| Compound | Space group | Functional | Remark | Hole mass (harmonic mean over directions) [m_e] |
|---|---|---|---|---|
| ordered Sn0.125Ge0.25Si0.625 | Pmm2 | DFT (PBEsol) | doubtful: the gap is so narrow that the bands may be inverted | 0.155 |